AuSbBiBr [P3m1], at 2 GPa by RPBE → DOS near EF (about ±0.4 eV) 0.491 states/eV per atom
RuCoGeAl [P4mm] by optB88-vdW (remark: doubtful: it includes the strain energy of another functional's geometry) → formation energy -0.3 eV atom⁻¹
Co3Ni5Ge2Si2 [P3m1] by DFT (PBE) (remark: doubtful: it includes the strain energy of another functional's geometry) → formation energy -0.3 eV atom⁻¹
Sc6NiTe2 [P-62m], uniaxial [11-20] strain of -1.6% by DFT-LDA → DOS near EF (about ±0.2 eV) 1.169 states/eV per atom, strain energy -0.148 meV atom⁻¹, uniaxial stress (+ tensile, − compressive) -1.078 GPa
YZr2Ni3Al3 [Imm2] by PET-OMat-S (machine-learned potential) → Hill-averaged shear modulus GH 47.95 GPa, Young's modulus (Voigt–Reuss–Hill average) 126.4 GPa, maximum zone-centre phonon frequency ω_max of the modelled cell 333.6 cm⁻¹, energy relative to the Amm2 ordering 3.254 meV atom⁻¹
PtZnOSe [R3m] by PET-OMat-S (machine-learned potential) → Hill-averaged shear modulus GH 18.01 GPa, Young's modulus (Voigt–Reuss–Hill average) 50.59 GPa, elastic stiffness constant C11 96.26 GPa, elastic stiffness constant C12 85.45 GPa, elastic stiffness constant C13 54.84 GPa, elastic stiffness constant C33 243.6 GPa
ScZrH4 [R-3m], at the lattice parameters of ScTiH4 by DFT (PBE) → DOS near EF (about ±0.2 eV) 0.222 states/eV per atom
ScHfCu2 [P4/mmm], uniaxial [100] strain of +1% by AM05 → DOS near EF (about ±0.2 eV) 1.117 states/eV per atom
Hf2ZrRuN4 [Pmmm], -0.8% biaxial strain in the (001) plane by DFT (PBE) → volume per atom 11 Å^3/atom
Li2AsCl [P-6m2], external pressure of 8 GPa by DFT (PBEsol) → a-axis length 3.553 Å, c lattice constant 11.07 Å, calculated density 3.409 g/cm3, average nearest-neighbor distance ⟨dNN⟩ 2.400 Å, minimum first-shell coordination distance d_min of As 2.285 Å, d_max from As to its first coordination shell 2.581 Å
SrAl2HfO6 [R32], external pressure of 12 GPa by DFT (PBEsol) → calculated band-gap energy 3.9 eV
ZrCl3 [P6_3/mcm], +0.8% isotropic strain within the (0001) plane by r2SCAN+D3(BJ) → a-axis length 6.394 Å, c lattice constant 6.001 Å, calculated density 3.088 g/cm3, average nearest-neighbor distance ⟨dNN⟩ 2.544 Å, minimum first-shell coordination distance d_min of Zr 2.544 Å, d_max from Zr to its first coordination shell 2.544 Å; vs lab value: unstrained ZrCl3 (phase not stated): density = 3 g/cm³ (291 K); unstrained ZrCl3 (β-TiCl3 type, P63/mcm): a = 6.38 Å (X-ray diffraction)
CaF2 [P4_2/mnm], external pressure of 2.5 GPa by DFT (PBEsol) → a-axis length 5.082 Å, c lattice constant 3.521 Å, calculated density 2.852 g/cm3, average nearest-neighbor distance ⟨dNN⟩ 2.210 Å; vs lab value: CaF2 (fluorite, Fm-3m) at ambient pressure: density = 3.2 g/cm³ (specific gravity)
Zr2Ti3N5 [R-3m] by DFT-LDA → DOS near EF (about ±0.2 eV) 0.388 states/eV per atom
Ta3W2C5 [R-3m], +1.5% isotropic strain within the (0001) plane by PET-MAD-S 1.6 (machine-learned potential) → volume per atom 11 Å^3/atom
MgBeO2 [P3m1] by DFT-LDA → Hill-averaged shear modulus GH 54.72 GPa, Young's modulus (Voigt–Reuss–Hill average) 146.9 GPa, elastic stiffness constant C11 220.2 GPa, elastic stiffness constant C12 112.8 GPa, elastic stiffness constant C13 110.6 GPa
CsCl-type PdLi [Pm-3m], ε_biax = +2% in the (001) plane, all other strains zero by DFT (PBEsol) → DOS near EF (about ±0.2 eV) 0.351 states/eV per atom, mean Fermi speed 7.346 10⁵ m/s, strain energy 4.829 meV atom⁻¹, average in-plane normal stress (+ tensile, − compressive) 3.211 GPa
rutile TiO2 by WC (remark: doubtful) → electron effective mass 0.84 m_e; vs lab value: TiO2 (anatase, I41/amd): electron mass = 1 m_e (single crystal)
Cd2STe [P-4m2] by r2SCAN meta-GGA (remark: without LO-TO splitting) → top zone-centre optical mode 231 cm⁻¹
famatinite Cu3SbS4, -3% isotropic strain within the (100) plane by TPSS → DOS near EF (about ±0.2 eV) 0.165 states/eV per atom
Mg2GaAl3O8 [C2/m], ε_biax = -2.4% in the (100) plane, all other strains zero by DFT (PBE) → average nearest-neighbor distance ⟨dNN⟩ 1.839 Å, minimum first-shell coordination distance d_min of Ga 1.958 Å, d_max from Ga to its first coordination shell 2.002 Å
HfTaCN [P3m1] by r2SCAN meta-GGA (remark: doubtful: it includes the strain energy of another functional's geometry) → formation energy -1.2 eV atom⁻¹
Al2NP [P-3m1] by PET-OMat-S (machine-learned potential) → elastic stiffness constant C11 171.7 GPa, elastic stiffness constant C12 97.48 GPa, elastic stiffness constant C13 80.74 GPa, elastic stiffness constant C33 315.2 GPa, elastic stiffness constant C44 29.90 GPa
Ta2TiW2C5 [C2/m] by DFT-LDA → formation energy -0.5 eV atom⁻¹
SrC2N2Se2 [C2/c], -3.6% axial strain along [001] at fixed cross-section by HSE06@PBE → calculated band-gap energy 4.2 eV
AlB2As3 [Amm2] by rVV10 → formation energy 0.4 eV atom⁻¹
Co3Pt2Ni3 [Pm], uniaxial [010] strain of +4.5% by DFT (PBE) → magnetic moment 1.0 μB per atom
PbSn3O4 [Cm] by DFT-LDA → calculated band-gap energy 1.3 eV
CuZn2O3 [I-4m2] by MACE-MPA-0 (machine-learned potential) → volume per atom 12 Å^3/atom
wurtzite GaN [P63mc] by HSE06 hybrid DFT → calculated band-gap energy 3.2 eV; vs lab value: band gap = 3.4 eV (hexagonal)
beta-Si3N4, P63 before optimization by revPBE+D3(BJ) → calculated minimum direct energy gap 4.526 eV; vs lab value: Si3N4 (c (cubic), Fd-3m): band gap = 4.8 eV
TaW2 [Fmmm], uniaxial [100] strain of +2% by DFT (PBEsol) → DOS near EF (about ±0.2 eV) 0.450 states/eV per atom, mean Fermi speed 7.673 10⁵ m/s, strain energy 7.055 meV atom⁻¹, uniaxial stress (+ tensile, − compressive) 6.736 GPa